[HSE] HoLuS₃ [R3c] (remark: 4f levels left out): theoretical band gap Eg = 3.29 eV
[r2SCAN+U] Zn2Fe3CrO8 [R-3m]: largest site-resolved magnetic moment = 4.01 μB, saturation magnetisation μ_0M_s = 0.94 T, energetic preference for ferromagnetism over the lowest-lying alternative ordering = -28 meV per magnetic atom